formula & case & functional & remark & result \\
\hline
bare W(110) & Mo(C6H6)2 adsorbed, 1.13 nm² cell, gas at 10 Pa & transition-state theory on rev-vdW-DF2//r2SCAN+rVV10 & this method missed its lab check on desorption; a structure isn't fully relaxed; crowded by its periodic images; the adsorbed molecule has a nearly broken bond & log10 of the equilibrium site occupancy (fraction of sites) by the intact molecule at 250 °C, neglecting reactions 0.0 \\
amorphous Si$_3$N$_4$, surface groups: 4.3 NH$_2$/nm² + 4.3 NH/nm² & bis(cyclopentadienyl)ruthenium adsorbed on a full inhibitor layer of acetic acid (bound by AcOH + NH2* → C2H3O2* + NH3; 4.3 per nm²), less one molecule per cell,, cell footprint 1.16 nm², gas pressure set to 10 Pa & transition-state theory on rev-vdW-DF2//r2SCAN+rVV10 & not checked against measurements; one patch of a glass that a learned potential made; the slab has a lower form; with estimated vibrations & log10 of the equilibrium site occupancy (fraction of sites) by the intact molecule at 250 °C, neglecting reactions -6.6 \\
a-Al$_2$O$_3$ (7.2 OH/nm²) & MoCl5 adsorbed on a full inhibitor layer of hexanethiol (bound by HexSH + OH* → C6H13S* + H2O; 4.5 per nm²), cell footprint 1.11 nm², gas pressure set to 10 Pa & transition-state theory on optB88-vdW//r2SCAN+rVV10 & not checked against measurements; one patch of a glass that a learned potential made; the adsorbed precursor has a lower state, perhaps behind a barrier; the slab has a lower form; with estimated vibrations & log10 of the equilibrium site occupancy (fraction of sites) by the intact molecule at 400 °C, neglecting reactions -8.2 \\
a-SiO$_2$ (4.1 OH/nm²) & bis(ethylcyclopentadienyl)ruthenium adsorbed on a full inhibitor layer of butylphosphonic acid (bound by BuPO3H2 + OH* → PC4H10O3* + H2O; 3.4 per nm²), cell footprint 1.45 nm², gas pressure set to 10 Pa & transition-state theory on optB88-vdW//r2SCAN+rVV10 & not checked against measurements; one patch of a glass that a learned potential made; the slab has a lower form; with estimated vibrations & log10 of the equilibrium site occupancy (fraction of sites) by the intact molecule at 250 °C, neglecting reactions -5.1 \\
pristine Cu(111) & H2 adsorbed on a full inhibitor layer of ethanol (bound by EtOH → C2H5O* + ½ H2; 4.7 per nm²), cell footprint 1.48 nm², gas pressure set to 10 Pa & transition-state theory on rev-vdW-DF2//r2SCAN+rVV10 & r2SCAN+rVV10 missed its lab check on layers' densities and losses & log10 of the equilibrium site occupancy (fraction of sites) by the intact molecule at 250 °C, neglecting reactions -7.2 \\
pristine Mo(110) & MoCl5 adsorbed on a full inhibitor layer of 1-hexyne (bound by BuCCH → C6H9* + ½ H2; 5.9 per nm²), cell footprint 1.54 nm², gas pressure set to 10 Pa & transition-state theory on r2SCAN+rVV10 & not checked against measurements; the adsorbed precursor is ionized, so this holds only at about one per cell; with estimated vibrations & log10 of the equilibrium site occupancy (fraction of sites) by the intact molecule at 400 °C, neglecting reactions -5.5 \\
bare TiN(100) & (2,4-dimethylpentadienyl)(ethylcyclopentadienyl)ruthenium adsorbed on a full inhibitor layer of acetylacetone (enol) (bound by Hacac → C5H7O2* + ½ H2; 3.4 per nm²), less one molecule per cell,, 1.78 nm² cell, gas at 10 Pa & transition-state theory on optB88-vdW//r2SCAN+rVV10 & not checked against measurements; its electronic state is in doubt; with estimated vibrations & log10 of the equilibrium site occupancy (fraction of sites) by the intact molecule at 250 °C, neglecting reactions -8.5 \\
a-InGaZnO$_4$ (6.9 OH/nm²) & HfCl4 adsorbed on a full inhibitor layer of aniline (bound by aniline + OH* → C6H6N* + H2O; 4.3 per nm²), less one molecule per cell,, cell footprint 1.16 nm², gas pressure set to 10 Pa & transition-state theory on optB88-vdW//r2SCAN+rVV10 & not checked against measurements; one patch of a glass that a learned potential made; the slab has a lower form; with estimated vibrations & log10 of the equilibrium site occupancy (fraction of sites) by the intact molecule at 250 °C, neglecting reactions -2.2 \\
Cu2O(100) with 5.6 bridging OH per nm² (a model of copper's native oxide) & dichlorobis(cyclopentadienyl)hafnium adsorbed, 1.43 nm² cell, gas at 10 Pa & transition-state theory on r2SCAN+rVV10 & not checked against measurements & log10 of the equilibrium site occupancy (fraction of sites) by the intact molecule at 250 °C, neglecting reactions -3.1 \\
a-Ta$_2$O$_5$ (4.7 OH/nm²) & bis(ethylcyclopentadienyl)ruthenium adsorbed on a full inhibitor layer of (dimethylamino)trimethylsilane (bound by SiMe3(NMe2) + H* → SiC3H9* + C2H7N; 3.9 per nm²), cell footprint 1.27 nm², gas pressure set to 10 Pa & transition-state theory on HSE06-D3(BJ)//r2SCAN+rVV10 & not checked against measurements; crowded by its periodic images; one patch of a glass that a learned potential made; the slab has a lower form; with estimated vibrations & log10 of the equilibrium site occupancy (fraction of sites) by the intact molecule at 250 °C, neglecting reactions -7.0 \\
2×1-reconstructed Si(100) with both atoms of each dimer terminated by one Cl apiece & aniline adsorbed, cell footprint 1.18 nm², gas pressure set to 10 Pa & transition-state theory on r2SCAN+rVV10 & not checked against measurements & log10 of the equilibrium site occupancy (fraction of sites) by the intact molecule at 250 °C, neglecting reactions -9.2 \\
a-HfO$_2$ (6.7 OH/nm²) & methanethiol adsorbed, cell footprint 1.19 nm², gas pressure set to 10 Pa & transition-state theory on rev-vdW-DF2//r2SCAN+rVV10 & not checked against measurements; one patch of a glass that a learned potential made & log10 of the equilibrium site occupancy (fraction of sites) by the intact molecule at 250 °C, neglecting reactions -5.7 \\